DFT results

Compound; Case; Theory; Remark; Result
amorphous mixed oxide of indium, gallium and zinc in the atomic proportions 3:1:1; "O atom (neighbours In at 2.01 Å (which has 5 O), In at 2.04 Å (3 O), In at 2.11 Å (6 O); 2.74 Å from the defect) at an O vacancy holding one H (charge 0; as H on metal; the missing O was bonded to 4 In; nearest metals In at 2.1 Å, In at 2.1 Å, In at 2.6 Å, In at 2.6 Å and In at 2.9 Å)"; LAK on r2SCAN geometries; "a learned potential made the glass; it may ionize in a larger cell; this form is never the stable one in HSE06"; "s-orbital spin population in the atom's PAW sphere 0.003 electrons; np↑ − np↓ within the atomic PAW sphere 0.067 electrons"
a-InGaZnO4 model prepared by cooling at 3 K/ps; "O atom (neighbours Ga at 1.82 Å (which has 3 O), In at 2.12 Å (5 O), In at 2.43 Å (6 O); 3.49 Å from the defect) at an O vacancy holding one H (charge 0; as H on metal; the missing O was bonded to 2 In, 1 Ga and 1 Zn; nearest metals Zn at 1.9 Å, Ga at 1.9 Å, In at 2.0 Å, In at 2.4 Å and Zn at 3.2 Å)"; HSE06 on r2SCAN geometries; "a learned potential made the glass; it may ionize in a larger cell; this form is never the stable one in HSE06"; "s-orbital spin population in the atom's PAW sphere 0.005 electrons; np↑ − np↓ within the atomic PAW sphere 0.077 electrons"
amorphous Ga-Zn-O with Ga:Zn = 1:2; "H atom (neighbours Ga at 1.55 Å (which has 3 O); nearest O at 2.65 and 2.82 Å) at an O vacancy holding one H (charge 0; as H on metal; the missing O was bonded to 3 Ga; nearest metals Ga at 1.7 Å, Ga at 1.9 Å, Ga at 2.1 Å, Zn at 2.6 Å and Zn at 3.4 Å)"; r²SCAN; "a learned potential made the glass; it may ionize in a larger cell; this form is never the stable one in HSE06"; s-orbital spin population in the atom's PAW sphere 0.014 electrons
amorphous mixed oxide of indium, gallium and zinc in the atomic proportions 1:3:2; "Ga atom (neighbours O at 1.81, 1.83, 1.88 and 1.91 Å; nearest metal Zn at 2.85 Å; 4.44 Å from the defect) at an O vacancy (charge +1; the missing O was bonded to 1 Ga and 3 Zn; nearest metals Zn at 1.4 Å, Ga at 1.6 Å, Ga at 3.2 Å, Zn at 3.2 Å and Ga at 3.6 Å)"; r²SCAN; "a learned potential made the glass; this form is never the stable one in HSE06"; "s-orbital spin population in the atom's PAW sphere 0.001 electrons; np↑ − np↓ within the atomic PAW sphere 0.001 electrons; local d spin magnetization in the PAW sphere 0.001 electrons"